Within PBEsol+DMFT, Zn2VO4 [Fd-3m] is found to have a largest long-lived d-shell local moment in the paramagnetic state of 0.970 μB and a maximum instantaneous local moment of a d shell of 1.550 μB. CdZrZn2 [P4/mmm] was studied in HSE06, where its calculated band gap Eg equals 0.00 eV. CaZn3O4 [R3m] was studied in r²SCAN, where its CBM effective mass equals 0.25 m₀. NaAg4Cl5 [I4/mmm] (+0.75% uniaxial strain along [001]) was studied in GGA-PBEsol, where its minimum optical phonon frequency ω_min at the Γ point (imaginary modes negative) equals 21.11 cm⁻¹.